Calculated properties

We ran rVV10 on MnMgCl₂Br₂ in C2/m and found that its formation energy from the elements is -1.53 eV/atom.

We ran LAK on a nanosheet of MoSSe (+6% equibiaxial in-plane strain) (remark: doubtful) and found that its electron affinity is 4.83 eV.

When TiTaSiGe in Pmm2 is calculated with PET-OMAD-S (machine-learned potential), the atomic volume is 15.6 Å³ per atom.

When vanadyl phosphate in C2/m is calculated with PBE, the calculated electronic band gap is 1.72 eV.